DFT results

Compound  Case  Functional  Result
gaseous dichlorobis(cyclopentadienyl)zirconium (ZrCp2Cl2)  C atom (bonded to H, 2 C and Zr; one of 10 alike), free molecule  r²SCAN+rVV10  d_C-H 1.08 Å; min. C-C bond distance 1.41 Å; d_max(C–C) 1.42 Å; d_C-Zr 2.53 Å
pristine molybdenum (110) substrate  C atom (bonded to 3 H and C; one of 2 alike) of intact adsorbed SiMe3(NEt2), adsorbed at an areal density of 0.89/nm²  r²SCAN+rVV10  d_C-H 1.09 Å; carbon–carbon bond length 1.52 Å; vertical distance above the highest heavy atom of the adsorbate-free surface 4.1 Å